First-principles data

formula & symmetry & system & theory & remark & result \\
\hline
monoclinic NaErO$_2$ & C2/c & fluorine-on-oxygen substitution, site 8f at 0.21 0.44 0.21, in the growth that favours it most & r2SCAN with HSE06 band edges & further charges may be stable & E$_{form}$ at the VBM (q = +1) -3.19 eV; E$_{form}$ at the VBM (q = -1) 8.66 eV \\
β-trisilicon tetranitride & - & defect pair of a silicon-on-nitrogen antisite defect and a hafnium-on-silicon substitution & HSE & some electrons of Hf_Si–Si_N(-3) may be the host's own; some electrons of Hf_Si(-2) may be the host's own & pair binding energy (positive if bound) for Fermi energy at the conduction band edge -0.04 eV \\
ZnInPS & R3m & (11-20) surface, ending in ZnInPS over ZnInPS & r²SCAN & - & displacement of surface sulfur atoms away from the middle of the slab -0.21 angstrom; displacement of surface indium atoms away from the middle of the slab -0.35 angstrom; displacement of surface phosphorus atoms away from the middle of the slab 0.39 angstrom; displacement of surface zinc atoms away from the middle of the slab -0.58 angstrom \\
α-zinc pyrovanadate & - & - & r²SCAN & - & nearest-neighbour V–O distance 1.66 angstrom; nearest-neighbour Zn–O distance 1.94 angstrom \\